Computed values

compound, space group, functional, conduction-band effective mass [m0]
Pr4(SeO3)2(SeO4)F6, C2/c, r2SCAN, 2.50